First-principles data

Compound; Symmetry; Method; Result
BaMg9Ag3; C2/m; r²SCAN; "Drude plasma frequency 4.30 eV; root mean square (RMS) electron velocity on the Fermi surface 5.78 ×10⁵ m/s; electrical resistivity times electron MFP 16.8 ×10⁻¹⁶ Ω m²; lowest free-carrier plasma energy 4.04 eV; largest principal value of ω_p 4.72 eV; product of resistivity and electron mean free path along the most favourable axis 14.9 ×10⁻¹⁶ Ω m²"
Mg3Pd2Sn3; Cmcm; r²SCAN; "Drude plasma frequency 4.67 eV; root mean square (RMS) electron velocity on the Fermi surface 6.36 ×10⁵ m/s; electrical resistivity times electron MFP 15.8 ×10⁻¹⁶ Ω m²; lowest free-carrier plasma energy 3.46 eV; largest principal value of ω_p 5.40 eV; product of resistivity and electron mean free path along the most favourable axis 11.8 ×10⁻¹⁶ Ω m²"
RuIr2Ga3; Cmmm; r²SCAN; "Drude plasma frequency 5.64 eV; root mean square (RMS) electron velocity on the Fermi surface 9.42 ×10⁵ m/s; electrical resistivity times electron MFP 15.3 ×10⁻¹⁶ Ω m²; lowest free-carrier plasma energy 5.32 eV; largest principal value of ω_p 5.89 eV; product of resistivity and electron mean free path along the most favourable axis 14.0 ×10⁻¹⁶ Ω m²"
YPu3O8; R-3m, no. 166; r2SCAN+U; "Drude plasma frequency 1.11 eV; root mean square (RMS) electron velocity on the Fermi surface 1.43 ×10⁵ m/s; electrical resistivity times electron MFP 60.1 ×10⁻¹⁶ Ω m²; lowest free-carrier plasma energy 0.90 eV; largest principal value of ω_p 1.21 eV; product of resistivity and electron mean free path along the most favourable axis 52.1 ×10⁻¹⁶ Ω m²"
SmCuAl; P-62m; r²SCAN; "Drude plasma frequency 3.03 eV; root mean square (RMS) electron velocity on the Fermi surface 3.21 ×10⁵ m/s; electrical resistivity times electron MFP 19.2 ×10⁻¹⁶ Ω m²; lowest free-carrier plasma energy 2.67 eV; largest principal value of ω_p 3.65 eV; product of resistivity and electron mean free path along the most favourable axis 13.2 ×10⁻¹⁶ Ω m²"
Zr7P4; C2/m; r²SCAN; "Drude plasma frequency 2.04 eV; root mean square (RMS) electron velocity on the Fermi surface 2.39 ×10⁵ m/s; electrical resistivity times electron MFP 30.9 ×10⁻¹⁶ Ω m²; lowest free-carrier plasma energy 1.68 eV; largest principal value of ω_p 2.55 eV; product of resistivity and electron mean free path along the most favourable axis 20.8 ×10⁻¹⁶ Ω m²"
La6Ru2IrAu; R3, no. 146; r²SCAN; "Drude plasma frequency 2.12 eV; root mean square (RMS) electron velocity on the Fermi surface 3.31 ×10⁵ m/s; electrical resistivity times electron MFP 38.0 ×10⁻¹⁶ Ω m²; lowest free-carrier plasma energy 1.98 eV; largest principal value of ω_p 2.38 eV; product of resistivity and electron mean free path along the most favourable axis 32.0 ×10⁻¹⁶ Ω m²"
Ca3Pd2Cu; Pnma, no. 62; r²SCAN; "Drude plasma frequency 2.56 eV; root mean square (RMS) electron velocity on the Fermi surface 3.40 ×10⁵ m/s; electrical resistivity times electron MFP 27.9 ×10⁻¹⁶ Ω m²; lowest free-carrier plasma energy 2.28 eV; largest principal value of ω_p 2.70 eV; product of resistivity and electron mean free path along the most favourable axis 23.9 ×10⁻¹⁶ Ω m²"
LaRhSi2; P2_1/m, no. 11; r²SCAN; "Drude plasma frequency 2.69 eV; root mean square (RMS) electron velocity on the Fermi surface 2.79 ×10⁵ m/s; electrical resistivity times electron MFP 22.0 ×10⁻¹⁶ Ω m²; lowest free-carrier plasma energy 2.31 eV; largest principal value of ω_p 2.97 eV; product of resistivity and electron mean free path along the most favourable axis 19.5 ×10⁻¹⁶ Ω m²"
MnNi4Pd; F-43m, no. 216; r²SCAN; "Drude plasma frequency 4.83 eV; root mean square (RMS) electron velocity on the Fermi surface 3.43 ×10⁵ m/s; electrical resistivity times electron MFP 9.31 ×10⁻¹⁶ Ω m²; transport spin polarisation 39 %"
Ag2Fe(BO3)2; P-1, no. 2; r2SCAN+U; "Drude plasma frequency 0.31 eV; root mean square (RMS) electron velocity on the Fermi surface 0.74 ×10⁵ m/s; electrical resistivity times electron MFP 408 ×10⁻¹⁶ Ω m²; lowest free-carrier plasma energy 0.17 eV; largest principal value of ω_p 0.38 eV; product of resistivity and electron mean free path along the most favourable axis 297 ×10⁻¹⁶ Ω m²"
Y6GeAs2Te3; C2/m, no. 12; r2SCAN+rVV10; "Drude plasma frequency 3.72 eV; root mean square (RMS) electron velocity on the Fermi surface 6.70 ×10⁵ m/s; electrical resistivity times electron MFP 24.9 ×10⁻¹⁶ Ω m²; lowest free-carrier plasma energy 3.10 eV; largest principal value of ω_p 4.07 eV; product of resistivity and electron mean free path along the most favourable axis 20.8 ×10⁻¹⁶ Ω m²"